compound, space group, case, functional, remark, result
ZnNiY2, "P21/m, No. 11", +0.8% uniaxial strain along [001], MACE-MPA-0 (machine-learned potential), -, average volume per atom 22 Å^3/atom
PtAg2Sr, "Cmcm, No. 63", -, PET-OMat-S (machine-learned potential), -, wavenumber of the lowest-lying optical phonon at the Brillouin zone centre (negative if imaginary) 50.21 cm^-1
InSc4YN6, "P3m1, No. 156", -, HSE06, -, c33 416.6 GPa; c44 122.6 GPa; Poisson's ratio (Hill) 0.222; polycrystalline longitudinal elastic wave velocity vl 8.493 km/s; transverse elastic wave velocity in the polycrystal 5.074 km/s; Debye temperature (elastic) 729.8 K
MnAgSi, "P4/nmm, No. 129", -, SevenNet-0 (machine-learned potential), without LO-TO splitting, highest phonon wavenumber at q = 0 (without LO–TO splitting) 371 cm^-1
Ni3Cu2Co2, "R3m, No. 160", -, SevenNet-l3i5 (machine-learned potential), -, wavenumber of the lowest-lying optical phonon at the Brillouin zone centre (negative if imaginary) 55.55 cm^-1
Fe2BiF9, "P321, No. 150", on the lattice of BiCo2F9, r2SCAN, -, avg. NN distance rNN 1.959 angstrom; average nearest-neighbor distance at the 6-coordinate Fe site 1.933 angstrom
ZnAt2, I-42d, -, LDA, doubtful: it relaxed to a cell whose proportions differ from the given one's by over 8%, Debye temperature (elastic) 107.9 K
NiPt2PdGe2, "P3m1, No. 156", at 3 GPa, LDA, -, average volume per atom 14 Å^3/atom